{"compound": "indium gallium aluminum oxide (InGaAl2O6)", "space_group": "R3, #146", "method": "DFT (r2SCAN)", "remark": "doubtful: it includes the strain energy of another functional's geometry", "GaAlO3–InAlO3 mixing energy (R32 endmembers as reference) [meV per atom]": 4.365}